compound & system & theory & remark & result \\
\hline
loss of one O atom from adsorbed O$_3$ to the Rh(111) surface, leaving O$_2$* and O*, at a CO precoverage of 9.9 per nm² & cell cross-section 1.01 nm^2 & optB88-vdW//rev-vdW-DF2 & the same calculation in rev-vdW-DF2 missed its lab check on clean surfaces' barriers & reverse E$_a$ relative to isolated adsorbed products 1.95 eV; transition-state energy relative to the gas-phase reactant -2.21 eV \\
the reaction CH3CH2I* → CH2CH2I* + H* on Mo(110) precovered with 1.8 CH2CHCHCH2 per nm² & 1.12 nm² cell & r2SCAN+rVV10//rev-vdW-DF2 & the same calculation in rev-vdW-DF2 missed its lab check on clean surfaces' barriers; an adsorbed state may be short-lived; the layer has a lower arrangement that the search missed; the saddle is mainly another motion than the bond's breaking; further bonds break past the saddle & reverse E$_a$ relative to isolated adsorbed products 0.78 eV \\
Si$_2$H$_6$(ads) → SiH$_3$SiH$_2$(ads) + H(ads) on Me-amd-precovered (1.9 nm⁻²) Ni/Si-terminated NiSi(111) & 1.54 nm² cell, Me-amd: N,N'-dimethylacetamidinate & r2SCAN+rVV10//rev-vdW-DF2 & the same calculation in rev-vdW-DF2 missed its lab check on clean surfaces' barriers; the layer rearranges into a higher form than its reference, and a lower one may exist; the search may have missed a lower arrangement of the layer; getting through the layer probably has a higher barrier & reverse E$_a$ relative to isolated adsorbed products 1.23 eV; transition-state energy relative to the gas-phase reactant -0.44 eV \\
the reaction Ir(PF3)* → Ir* + PF3* on Si-terminated IrSi(011) (axes b < a < c) precovered with 16.5 Si per nm² & 1.57 nm² cell & RPBE//rev-vdW-DF2 & the surface itself rearranges; only an estimate, as no saddle converged & reverse E$_a$ relative to isolated adsorbed products 0.05 eV \\
SiH$_2$Cl$_2$* → SiH$_2$Cl* + Cl* on Co/Si-terminated CoSi(100) with 1.3 iPr-amd per nm² & 1.56 nm² cell, iPr-amd: N,N'-diisopropylacetamidinate & RPBE//rev-vdW-DF2 & the barrier may be too high, as the path starts above the reactants' lowest state & reverse E$_a$ relative to isolated adsorbed products 1.08 eV; transition-state energy relative to the gas-phase reactant 0.44 eV \\
reaction Rh(Me-amd)(CO)* → Rh(Me-amd)* + CO* on Si-terminated MnP-type RhSi(011) (axes b < a < c) precovered with 15.2 Si per nm² & 1.58 nm² cell, Me-amd: N,N'-dimethylacetamidinate & r2SCAN+rVV10//rev-vdW-DF2 & the same calculation in rev-vdW-DF2 missed its lab check on clean surfaces' barriers; the surface itself rearranges; the barrier may be far too high, as the path may not begin at the reactant's lowest pose & reverse E$_a$ relative to isolated adsorbed products 0.49 eV \\
reaction Si2H6* → 2 SiH3* on Ni-terminated δ-Ni2Si(100) (axes b < a < c) precovered with 2.9 PF3 per nm² & cell cross-section 1.05 nm^2 & RPBE//rev-vdW-DF2 & the layer rearranges into a higher form than its reference, and a lower one may exist; the barrier may be too high, as the path starts above the reactants' lowest state; the saddle has no imaginary mode on a rigid slab; the barrier may be too low, as DFT didn't follow the whole path; an earlier saddle may be higher & reverse E$_a$ relative to isolated adsorbed products 1.46 eV \\
reaction Al(CH3)3* → Al(CH3)2* + CH3* on Al-terminated RuAl(100) precovered with 2.5 acac per nm² & 1.61 nm² cell, acac: acetylacetonate & r2SCAN+rVV10//rev-vdW-DF2 & the same calculation in rev-vdW-DF2 missed its lab check on clean surfaces' barriers & reverse E$_a$ relative to isolated adsorbed products 1.28 eV \\
H elimination from adsorbed SiH$_2$Cl$_2$ to adsorbed SiHCl$_2$ on Si-terminated PtSi(011) (lattice axes b < a < c) carrying 15.8 preadsorbed Si/nm² & cell cross-section 1.58 nm^2 & optB88-vdW//rev-vdW-DF2 & the same calculation in rev-vdW-DF2 missed its lab check on clean surfaces' barriers; the surface itself rearranges; the layer rearranges into a higher form than its reference, and a lower one may exist; the layer rearranges into a lower form than its reference; an adsorbed state may be short-lived; the search may have missed a lower arrangement of the layer & reverse E$_a$ relative to isolated adsorbed products 1.94 eV \\
the reaction SiH2I2* → SiH2I* + I* on Si-terminated tetragonal MoSi2(112) precovered with 5.6 I per nm² & 1.24 nm² cell & rev-vdW-DF2 & this method missed its lab check on clean surfaces' barriers; the surface itself rearranges; the layer rearranges into a higher form than its reference, and a lower one may exist; an adsorbed state may be short-lived; the barrier may be far too high, as the path may not begin at the reactant's lowest pose; the search may have missed a lower arrangement of the layer & reverse E$_a$ relative to isolated adsorbed products 0.82 eV \\
reaction Ni(CH2CHCH2)(Cp)* → Ni(cyclo[CCHCHCHCH])(CH2CHCH2)* + H* on Al/Ni-terminated NiAl(110) precovered with 0.6 Ni(Cp) per nm² & cell cross-section 1.64 nm^2 & optB88-vdW//rev-vdW-DF2 & the same calculation in rev-vdW-DF2 missed its lab check on clean surfaces' barriers; an adsorbate's ring lies on the surface, and has nearly left its metal; DFT didn't follow the whole path & reverse E$_a$ relative to isolated adsorbed products 1.31 eV \\
reaction SiH$_4$* → SiH$_3$* + H* on Ru/Si-terminated CsCl-type RuSi(110) precovered with 8.2 Cl per nm² & cell cross-section 0.97 nm^2 & RPBE//rev-vdW-DF2 & the surface itself rearranges; the layer rearranges into a lower form than its reference; the layer has a lower arrangement that the search missed; the layer rearranges into a higher form than its reference, and a lower one may exist; the search may have missed a lower arrangement of the layer & reverse E$_a$ relative to isolated adsorbed products 0.27 eV \\